DFT results

Ir2AgAuSn8 [I4/mmm] | DFT-LDA (remark: doubtful: it includes the strain energy of another functional's geometry) | energy of mixing from IrAuSn4 and IrAgSn4 in the P4/mmm structure 0.597 meV/atom